PW91 predicts that Mn2CoNi (Pmmm, #47) has a net magnetic moment μ of 0.00 μB per atom.
DFT (PBE) predicts that Co3Ni2Si10 (Immm, #71) has a DOS within ~0.4 eV of E_F of 0.223 states/eV per atom.
DFT (PBEsol) gives Co4B3 (C2/c, #15) a net magnetic moment μ of 0.13 μB per atom.
PET-OMat-S (machine-learned potential) predicts that PdRu (P4/mmm) (on the lattice of NiRu) has a modulus of rigidity (Hill average) of 208.3 GPa, a modulus of elasticity (Hill average) of 546.2 GPa, a C11 of 749.1 GPa, a C12 of 307.3 GPa, a C13 of 396.0 GPa and a C33 of 639.0 GPa.
MACE-MPA-0+D3(BJ) (machine-learned potential) gives ScGa2AlN4 (P-42m) a cell volume per atom of 11.8 Å³ per atom.
hybrid DFT (HSE06) gives ordered MoS1.5Se0.5 (P2/m, #10) a calculated direct gap E_g,dir of 1.894 eV.
DFT (PBE) predicts that RuWN2 (P4/mmm, #123) (on the lattice of ZrWN2) has a DOS within ~0.2 eV of E_F of 0.884 states/eV per atom and a ⟨v_F⟩ of 3.302 10⁵ m/s.
BLYP gives CdBe4S5 (R3m) a ΔH_f of -0.94 eV/atom.
DFT (r2SCAN) gives Ru3Ir (Pmm2, #25) a lattice parameter along the a axis of 2.715 Å, a cell length b of 4.293 Å, a cell length c of 4.709 Å, a ρ of 14.99 g/cc, an average distance from each atom to its closest neighbor of 2.656 Å and a minimum first-shell coordination distance d_min of Ir of 2.661 Å.
MACE-MPA-0 (machine-learned potential) predicts that TaGe (P63/mmc, #194) has a cell volume per atom of 21.8 Å³ per atom.
DFT-LDA predicts that MnO2 (Fd-3m) has a ΔH_f of -1.82 eV/atom. In the lab, MnO2 (phase not stated) shows a formation enthalpy of -520 kJ/mol (298 K).
PBE+D3(BJ) gives TaSnS4 (P2/m) a DOS within ~0.2 eV of E_F of 0.411 states/eV per atom.
AM05 gives GeSb2Se4 (I-4m2, #119) a cell volume per atom of 25.5 Å³ per atom.
MACE-MPA-0 (machine-learned potential) predicts that a 2D sheet of VReS4 (-2% biaxial strain in its plane) has an elastic strain energy of 9.163 meV atom⁻¹ and a mean in-plane stress (σ_xx + σ_yy)/2 (negative in compression) of -2.565 N/m.
HSE06+D3(BJ)-ATM gives In2GaAlO6 (P-6m2) (+1.5% uniaxial strain along [11-20]) a calculated VBM–CBM gap of 3.72 eV.
B3LYP gives CuAlSiSe4 (I-4, #82) (+3% biaxial strain in the (001) plane, other dimensions held) a calculated direct gap E_g,dir of 2.886 eV.